Relaxed structures from a DFT study of interstitial Ge at the 90° Shockley partial in Ge (Fd-3m)

They can include metastable forms and reference structures, such as a clean host or a free molecule. Learned potentials proposed many of the starting structures, and made any amorphous part.

The defect in the dipole's cell (Ge577), relaxed in r2SCAN:
577
Lattice="19.6666 -19.7399 -0.006 21.9507 19.7399 -0.0039 0 0 16.0607" pbc="T T T"
Ge 17.171 -13.572 0.029
Ge 24.104 -13.557 0.036
Ge 19.487 -12.746 0.029
Ge 26.37 -12.685 0.028
Ge 12.447 -10.302 0.023
Ge 7.799 -6.942 0.047
Ge 10.131 -6.041 0.043
Ge 34.39 6.925 0.038
Ge 27.408 9.463 -0.005
Ge 29.747 10.295 0.026
Ge 15.843 12.696 0.036
Ge 22.715 12.743 0.028
Ge 18.098 13.598 0.023
Ge 25.025 13.569 0.038
Ge 21.938 -16.858 0.089
Ge 17.304 -16.035 0.051
Ge 10.123 -3.518 0.065
Ge 33.178 -2.998 0.086
Ge 5.281 -2.866 0.104
Ge 39.664 -0.457 0.124
Ge 9.04 3.034 0.113
Ge 31.992 3.564 0.087
Ge 4.54 3.73 0.093
Ge 32.039 6.073 0.055
Ge 24.927 16.029 0.079
Ge 18.008 16.067 0.072
Ge 20.303 16.835 0.077
Ge 2.592 0.422 0.184
Ge 36.923 2.867 0.165
Ge 4.947 -0.407 0.256
Ge 32.596 -0.636 0.513
Ge 37.389 0.428 0.539
Ge 9.494 0.656 0.539
Ge 11.866 0.672 1.489
Ge 30.266 -0.672 1.595
Ge 16.444 -0.415 1.768
Ge 18.803 0.411 1.837
Ge 29.776 -10.216 1.942
Ge 32.087 -7.077 1.941
Ge 20.656 -6.167 1.948
Ge 27.513 -6.198 1.932
Ge 27.56 -3.765 1.906
Ge 20.763 -3.705 1.913
Ge 13.729 -3.631 1.896
Ge 29.864 -3.054 1.898
Ge 16.131 -2.865 1.895
Ge 23.091 -2.862 1.912
Ge 23.33 -0.406 1.877
Ge 25.656 0.44 1.862
Ge 19.091 2.863 1.895
Ge 26.028 2.884 1.928
Ge 12.305 3.054 1.863
Ge 21.422 3.708 1.91
Ge 14.616 3.76 1.879
Ge 14.674 6.201 1.921
Ge 21.537 6.17 1.945
Ge 16.977 6.996 1.945
Ge 10.12 7.109 1.939
Ge 12.433 10.248 1.947
Ge 20.655 -13.57 2.043
Ge 15.989 -12.753 2.037
Ge 22.948 -12.736 2.036
Ge 15.965 -10.279 2.002
Ge 22.908 -10.282 1.994
Ge 18.294 -9.459 1.993
Ge 11.283 -9.429 2.034
Ge 25.199 -9.44 1.986
Ge 18.328 -6.994 1.953
Ge 25.215 -6.998 1.95
Ge 11.303 -6.916 2.037
Ge 34.358 -6.225 2.031
Ge 13.661 -6.118 1.954
Ge 28.42 3.674 1.951
Ge 28.518 6.149 1.981
Ge 7.85 6.263 2.047
Ge 23.866 6.998 1.958
Ge 17 9.44 1.985
Ge 30.908 9.444 2.041
Ge 23.906 9.462 1.993
Ge 19.287 10.293 1.987
Ge 26.234 10.285 2.007
Ge 19.25 12.752 2.022
Ge 26.216 12.756 2.04
Ge 21.55 13.566 2.042
Ge 18.471 -16.865 2.082
Ge 20.763 -16.026 2.085
Ge 13.657 -13.576 2.069
Ge 6.59 -6.142 2.059
Ge 34.298 -3.786 2.093
Ge 6.514 -3.667 2.096
Ge 36.526 -2.867 2.104
Ge 8.832 -2.766 2.111
Ge 40.738 0.413 2.145
Ge 33.348 2.799 2.085
Ge 5.692 2.899 2.11
Ge 35.666 3.695 2.119
Ge 7.912 3.832 2.108
Ge 30.88 6.94 2.051
Ge 21.453 16.02 2.089
Ge 23.741 16.859 2.094
Ge 1.479 -0.419 2.185
Ge 6.066 0.449 2.281
Ge 36.15 -0.431 2.429
Ge 33.742 0.361 2.421
Ge 8.441 -0.322 2.473
Ge 12.93 -0.31 3.573
Ge 29.238 0.321 3.655
Ge 26.844 -0.416 3.796
Ge 15.326 0.427 3.751
Ge 28.628 -7.023 3.942
Ge 30.943 -6.317 3.941
Ge 30.943 -3.917 3.918
Ge 17.275 -3.701 3.912
Ge 24.207 -3.691 3.921
Ge 19.633 -2.877 3.917
Ge 26.523 -2.865 3.904
Ge 12.562 -2.761 3.895
Ge 19.899 -0.421 3.866
Ge 22.239 0.431 3.886
Ge 29.623 2.776 3.918
Ge 15.663 2.875 3.88
Ge 22.542 2.884 3.923
Ge 17.981 3.693 3.905
Ge 24.896 3.718 3.937
Ge 11.256 3.938 3.896
Ge 18.088 6.15 3.945
Ge 11.26 6.34 3.935
Ge 13.575 7.042 3.935
Ge 24.105 -13.556 4.049
Ge 19.494 -12.738 4.044
Ge 26.371 -12.685 4.043
Ge 12.448 -10.275 4.046
Ge 19.459 -10.277 4.006
Ge 26.337 -10.252 3.997
Ge 14.791 -9.452 4.007
Ge 21.77 -9.448 3.997
Ge 28.627 -9.44 3.953
Ge 14.822 -6.967 3.968
Ge 21.799 -6.988 3.961
Ge 17.174 -6.167 3.956
Ge 24.109 -6.149 3.954
Ge 25.014 6.182 3.969
Ge 20.396 6.995 3.954
Ge 27.364 6.992 3.988
Ge 13.577 9.461 3.956
Ge 20.432 9.457 3.987
Ge 27.406 9.472 4.017
Ge 15.867 10.272 3.992
Ge 22.745 10.281 4.004
Ge 29.746 10.302 4.046
Ge 15.835 12.708 4.036
Ge 22.718 12.74 4.039
Ge 18.106 13.568 4.042
Ge 21.942 -16.855 4.098
Ge 17.285 -16.024 4.083
Ge 17.182 -13.562 4.051
Ge 7.799 -6.937 4.065
Ge 10.133 -6.04 4.058
Ge 10.124 -3.517 4.08
Ge 33.162 -2.998 4.116
Ge 5.287 -2.865 4.115
Ge 36.926 2.879 4.122
Ge 9.039 3.033 4.128
Ge 32.07 3.528 4.077
Ge 4.543 3.732 4.106
Ge 32.064 6.054 4.058
Ge 34.396 6.964 4.064
Ge 25.028 13.569 4.051
Ge 18.012 16.021 4.094
Ge 24.934 16.029 4.09
Ge 20.281 16.864 4.098
Ge 39.628 -0.415 4.17
Ge 2.616 0.427 4.183
Ge 4.963 -0.404 4.262
Ge 37.269 0.427 4.351
Ge 32.689 -0.618 4.53
Ge 9.494 0.656 4.553
Ge 11.865 0.672 5.504
Ge 30.342 -0.646 5.57
Ge 16.437 -0.414 5.79
Ge 25.753 0.425 5.832
Ge 27.528 -6.179 5.946
Ge 20.77 -3.701 5.928
Ge 27.588 -3.741 5.916
Ge 13.728 -3.629 5.914
Ge 29.9 -3.031 5.905
Ge 16.129 -2.864 5.913
Ge 23.101 -2.856 5.925
Ge 23.391 -0.404 5.872
Ge 18.792 0.413 5.865
Ge 19.084 2.865 5.914
Ge 26.061 2.876 5.927
Ge 12.304 3.054 5.879
Ge 28.464 3.647 5.933
Ge 21.413 3.711 5.929
Ge 14.615 3.761 5.897
Ge 14.673 6.202 5.94
Ge 15.97 -10.271 6.019
Ge 22.917 -10.272 6.01
Ge 29.774 -10.219 5.958
Ge 18.299 -9.454 6.009
Ge 25.208 -9.429 6.001
Ge 32.087 -7.083 5.958
Ge 18.332 -6.988 5.97
Ge 25.228 -6.985 5.966
Ge 20.662 -6.162 5.965
Ge 34.361 -6.242 6.046
Ge 13.662 -6.114 5.971
Ge 28.534 6.132 5.981
Ge 21.532 6.172 5.96
Ge 16.976 6.995 5.955
Ge 23.86 7.003 5.977
Ge 10.119 7.107 5.955
Ge 17.001 9.438 5.989
Ge 23.903 9.465 6.01
Ge 12.431 10.243 5.964
Ge 19.293 10.279 6.001
Ge 26.23 10.292 6.024
Ge 19.263 12.733 6.035
Ge 21.556 13.565 6.049
Ge 18.49 -16.848 6.095
Ge 20.778 -16.014 6.097
Ge 13.664 -13.575 6.075
Ge 20.666 -13.558 6.057
Ge 15.994 -12.744 6.054
Ge 22.958 -12.727 6.051
Ge 11.284 -9.415 6.055
Ge 11.302 -6.907 6.056
Ge 6.588 -6.135 6.074
Ge 34.302 -3.809 6.102
Ge 6.515 -3.662 6.111
Ge 36.53 -2.89 6.107
Ge 8.834 -2.765 6.126
Ge 40.802 0.433 6.135
Ge 33.38 2.78 6.118
Ge 5.69 2.899 6.125
Ge 35.696 3.693 6.105
Ge 7.91 3.831 6.124
Ge 7.849 6.262 6.063
Ge 30.896 6.928 6.053
Ge 30.914 9.438 6.051
Ge 26.214 12.761 6.055
Ge 21.459 16.021 6.088
Ge 23.747 16.856 6.102
Ge 1.517 -0.417 6.176
Ge 36.154 -0.445 6.312
Ge 6.067 0.449 6.297
Ge 8.442 -0.321 6.489
Ge 33.774 0.333 6.47
Ge 12.923 -0.31 7.591
Ge 29.301 0.332 7.666
Ge 26.896 -0.41 7.809
Ge 15.317 0.427 7.769
Ge 30.959 -3.908 7.933
Ge 17.281 -3.698 7.928
Ge 24.221 -3.682 7.933
Ge 19.641 -2.873 7.932
Ge 26.54 -2.855 7.916
Ge 12.558 -2.761 7.912
Ge 19.927 -0.419 7.874
Ge 22.282 0.428 7.886
Ge 29.644 2.788 7.93
Ge 15.661 2.873 7.897
Ge 22.55 2.884 7.929
Ge 17.977 3.698 7.923
Ge 24.906 3.71 7.934
Ge 11.256 3.938 7.913
Ge 19.466 -10.269 8.021
Ge 26.34 -10.248 8.013
Ge 14.794 -9.447 8.023
Ge 21.777 -9.441 8.013
Ge 28.63 -9.434 7.969
Ge 14.824 -6.963 7.984
Ge 21.808 -6.981 7.976
Ge 28.634 -7.015 7.957
Ge 30.949 -6.31 7.957
Ge 17.178 -6.164 7.972
Ge 24.119 -6.14 7.969
Ge 18.085 6.156 7.962
Ge 25.018 6.176 7.975
Ge 11.259 6.341 7.952
Ge 13.571 7.048 7.954
Ge 20.396 6.991 7.971
Ge 27.369 6.984 7.987
Ge 20.435 9.447 8.003
Ge 13.574 9.47 7.978
Ge 27.407 9.467 8.024
Ge 15.874 10.254 8.001
Ge 22.744 10.282 8.02
Ge 15.853 12.681 8.038
Ge 18.119 13.553 8.047
Ge 21.941 -16.853 8.115
Ge 17.304 -16.008 8.098
Ge 24.106 -13.553 8.066
Ge 17.194 -13.549 8.065
Ge 19.504 -12.729 8.059
Ge 26.372 -12.682 8.06
Ge 12.453 -10.275 8.06
Ge 7.797 -6.933 8.075
Ge 10.131 -6.038 8.076
Ge 10.122 -3.516 8.098
Ge 33.191 -3.026 8.135
Ge 5.286 -2.864 8.131
Ge 39.716 -0.415 8.136
Ge 37.405 0.451 8.14
Ge 36.952 2.891 8.104
Ge 9.038 3.035 8.144
Ge 32.092 3.537 8.087
Ge 4.542 3.734 8.123
Ge 32.072 6.061 8.07
Ge 34.406 6.963 8.074
Ge 29.744 10.307 8.05
Ge 22.719 12.742 8.053
Ge 25.028 13.57 8.067
Ge 18.03 16.002 8.089
Ge 24.933 16.03 8.105
Ge 20.296 16.855 8.096
Ge 2.616 0.429 8.196
Ge 4.962 -0.403 8.278
Ge 32.763 -0.646 8.57
Ge 9.488 0.656 8.573
Ge 11.859 0.671 9.522
Ge 30.409 -0.629 9.596
Ge 16.441 -0.414 9.799
Ge 25.787 0.425 9.847
Ge 20.78 -3.697 9.943
Ge 27.597 -3.73 9.93
Ge 13.728 -3.629 9.929
Ge 29.907 -3.001 9.909
Ge 16.129 -2.864 9.927
Ge 23.115 -2.853 9.94
Ge 23.416 -0.402 9.888
Ge 18.8 0.414 9.868
Ge 19.09 2.866 9.926
Ge 26.056 2.879 9.933
Ge 12.303 3.052 9.895
Ge 21.422 3.71 9.941
Ge 28.444 3.658 9.926
Ge 14.614 3.759 9.912
Ge 15.973 -10.268 10.034
Ge 22.919 -10.27 10.027
Ge 29.776 -10.211 9.975
Ge 18.302 -9.451 10.024
Ge 25.21 -9.424 10.017
Ge 32.087 -7.053 9.986
Ge 18.336 -6.986 9.985
Ge 25.235 -6.978 9.982
Ge 34.385 -6.276 10.045
Ge 20.667 -6.159 9.979
Ge 27.537 -6.17 9.962
Ge 13.661 -6.116 9.987
Ge 28.528 6.14 9.988
Ge 14.673 6.198 9.953
Ge 21.535 6.172 9.977
Ge 16.974 6.997 9.975
Ge 23.865 6.997 9.987
Ge 30.882 6.955 10.045
Ge 10.12 7.112 9.972
Ge 17 9.44 10.011
Ge 23.905 9.462 10.023
Ge 12.428 10.265 9.987
Ge 19.296 10.269 10.014
Ge 26.233 10.284 10.037
Ge 19.268 12.717 10.044
Ge 18.484 -16.851 10.115
Ge 20.774 -16.016 10.117
Ge 13.678 -13.576 10.084
Ge 20.664 -13.559 10.075
Ge 16.002 -12.739 10.068
Ge 22.957 -12.726 10.068
Ge 11.285 -9.423 10.07
Ge 11.303 -6.912 10.072
Ge 6.588 -6.14 10.09
Ge 34.352 -3.859 10.096
Ge 6.512 -3.666 10.127
Ge 36.562 -2.889 10.083
Ge 8.83 -2.765 10.144
Ge 36.35 -0.411 10.095
Ge 33.4 2.797 10.124
Ge 5.692 2.901 10.141
Ge 35.715 3.693 10.106
Ge 7.911 3.833 10.139
Ge 7.85 6.266 10.079
Ge 30.908 9.454 10.056
Ge 26.214 12.757 10.071
Ge 21.556 13.563 10.064
Ge 21.46 16.018 10.099
Ge 23.746 16.857 10.117
Ge 1.516 -0.416 10.193
Ge 40.802 0.43 10.153
Ge 6.058 0.449 10.317
Ge 34.024 0.38 10.336
Ge 8.435 -0.322 10.508
Ge 12.925 -0.309 11.604
Ge 29.356 0.35 11.699
Ge 26.932 -0.415 11.83
Ge 15.322 0.427 11.781
Ge 17.279 -3.701 11.94
Ge 19.638 -2.875 11.943
Ge 26.556 -2.856 11.94
Ge 12.558 -2.76 11.927
Ge 19.92 -0.42 11.88
Ge 22.272 0.428 11.888
Ge 29.608 2.812 11.922
Ge 15.663 2.874 11.91
Ge 22.554 2.882 11.944
Ge 17.981 3.697 11.937
Ge 24.912 3.709 11.95
Ge 11.255 3.937 11.927
Ge 19.461 -10.276 12.037
Ge 26.347 -10.236 12.029
Ge 14.789 -9.455 12.038
Ge 21.773 -9.444 12.029
Ge 28.638 -9.415 11.985
Ge 14.822 -6.969 11.999
Ge 21.807 -6.983 11.992
Ge 28.649 -6.988 11.976
Ge 17.175 -6.169 11.986
Ge 30.956 -6.232 11.983
Ge 24.12 -6.14 11.985
Ge 30.956 -3.802 11.965
Ge 24.23 -3.681 11.951
Ge 32.011 3.595 12.035
Ge 32.051 6.095 12.049
Ge 18.087 6.156 11.977
Ge 25.02 6.175 11.992
Ge 11.259 6.339 11.965
Ge 13.573 7.042 11.965
Ge 20.397 6.996 11.99
Ge 27.371 6.979 12.005
Ge 13.576 9.461 11.985
Ge 20.432 9.456 12.026
Ge 27.408 9.463 12.041
Ge 15.871 10.26 12.025
Ge 22.745 10.28 12.034
Ge 18.121 13.535 12.05
Ge 21.946 -16.853 12.129
Ge 17.284 -16.021 12.117
Ge 17.181 -13.562 12.083
Ge 24.109 -13.549 12.082
Ge 19.494 -12.737 12.078
Ge 26.375 -12.674 12.075
Ge 12.453 -10.292 12.078
Ge 7.797 -6.939 12.094
Ge 10.13 -6.04 12.091
Ge 10.121 -3.517 12.113
Ge 33.239 -3.066 12.104
Ge 5.283 -2.866 12.148
Ge 37.432 0.422 12.069
Ge 36.935 2.843 12.113
Ge 4.546 3.736 12.138
Ge 34.4 6.936 12.085
Ge 29.746 10.299 12.071
Ge 15.843 12.69 12.072
Ge 22.717 12.74 12.068
Ge 25.026 13.568 12.083
Ge 18.032 15.974 12.079
Ge 24.929 16.029 12.121
Ge 20.295 16.838 12.113
Ge 39.725 -0.437 12.158
Ge 2.601 0.426 12.223
Ge 9.037 3.033 12.159
Ge 4.951 -0.406 12.3
Ge 33.728 -0.729 12.482
Ge 9.488 0.655 12.588
Ge 11.861 0.671 13.537
Ge 35.911 -0.634 13.596
Ge 16.442 -0.415 13.813
Ge 25.753 0.421 13.845
Ge 13.728 -3.63 13.943
Ge 16.13 -2.865 13.94
Ge 30.148 -0.472 13.85
Ge 23.39 -0.408 13.886
Ge 18.801 0.413 13.88
Ge 19.091 2.865 13.94
Ge 12.304 3.053 13.91
Ge 14.616 3.76 13.926
Ge 15.943 -10.313 14.048
Ge 22.921 -10.269 14.041
Ge 29.771 -10.221 13.987
Ge 18.279 -9.48 14.038
Ge 25.212 -9.419 14.032
Ge 32.077 -7.081 13.982
Ge 18.321 -7.007 13.998
Ge 25.238 -6.971 13.998
Ge 20.653 -6.173 13.992
Ge 27.54 -6.151 13.982
Ge 13.66 -6.117 14.001
Ge 20.767 -3.708 13.953
Ge 27.623 -3.704 13.963
Ge 23.1 -2.862 13.95
Ge 29.934 -2.932 13.985
Ge 26.056 2.872 13.954
Ge 28.451 3.647 13.963
Ge 21.422 3.709 13.955
Ge 28.531 6.131 14.01
Ge 14.675 6.2 13.968
Ge 21.536 6.171 13.992
Ge 16.977 6.998 13.991
Ge 23.866 6.999 14.003
Ge 10.117 7.106 13.984
Ge 17 9.443 14.03
Ge 23.904 9.463 14.04
Ge 12.424 10.244 13.987
Ge 19.289 10.289 14.039
Ge 18.492 -16.855 14.115
Ge 20.781 -16.018 14.13
Ge 20.664 -13.561 14.09
Ge 15.946 -12.804 14.081
Ge 22.957 -12.726 14.083
Ge 11.283 -9.427 14.082
Ge 11.302 -6.915 14.085
Ge 34.358 -6.28 14.091
Ge 6.587 -6.141 14.106
Ge 34.316 -3.862 14.134
Ge 6.511 -3.666 14.144
Ge 36.552 -2.947 14.07
Ge 33.093 2.756 14.104
Ge 35.578 3.475 14.12
Ge 35.562 6.033 14.098
Ge 7.847 6.261 14.093
Ge 30.89 6.928 14.075
Ge 30.91 9.436 14.078
Ge 26.233 10.285 14.053
Ge 19.253 12.747 14.076
Ge 26.213 12.757 14.086
Ge 21.553 13.559 14.082
Ge 21.458 16.011 14.117
Ge 23.742 16.856 14.136
Ge 8.829 -2.765 14.159
Ge 1.491 -0.419 14.225
Ge 40.764 0.425 14.183
Ge 5.689 2.898 14.157
Ge 7.909 3.829 14.154
Ge 32.433 0.338 14.269
Ge 6.055 0.447 14.334
Ge 8.434 -0.322 14.524
Ge 35.25 0.696 15.507
Ge 12.929 -0.31 15.618
Ge 15.325 0.426 15.795
Ge 29.033 0.364 15.844
Ge 12.56 -2.761 15.941
Ge 19.919 -0.423 15.894
Ge 26.716 -0.417 15.912
Ge 22.269 0.426 15.903
Ge 15.665 2.873 15.925
Ge 11.257 3.939 15.942
Ge 26.337 -10.251 16.043
Ge 21.765 -9.453 16.042
Ge 28.627 -9.438 15.998
Ge 14.82 -6.974 16.011
Ge 21.794 -6.994 16.006
Ge 28.628 -7.019 15.988
Ge 30.942 -6.314 15.985
Ge 17.172 -6.172 16
Ge 24.103 -6.153 16
Ge 30.956 -3.911 15.98
Ge 17.277 -3.703 15.954
Ge 24.198 -3.698 15.966
Ge 19.637 -2.878 15.957
Ge 26.509 -2.873 15.958
Ge 29.552 2.796 16.009
Ge 22.551 2.881 15.96
Ge 17.983 3.696 15.952
Ge 24.908 3.709 15.967
Ge 18.088 6.155 15.993
Ge 25.02 6.175 16.007
Ge 11.26 6.342 15.979
Ge 13.574 7.047 15.979
Ge 20.397 6.995 16.003
Ge 27.372 6.981 16.023
Ge 13.576 9.468 15.998
Ge 20.432 9.456 16.04
Ge 15.873 10.263 16.046
Ge 19.454 -10.284 16.05
Ge 14.784 -9.462 16.051
Ge 22.744 10.283 16.052
